First-principles data

Sn5S2Se3 (R-3m), -2% uniaxial strain along [100] / PBE / average transverse strain: 0.630 %